First-principles data

Task: estimate the RPBE result for P substituting for Al at the Σ3 (112)[1-10] symmetric tilt grain boundary in L12 Al3Sc (0.61 at/nm² of solute) (remark: not checked against measurements).
Answer: segregation energy from the same sort of site in bulk Al₃Sc (negative if bound) at the most stable site -1.04 eV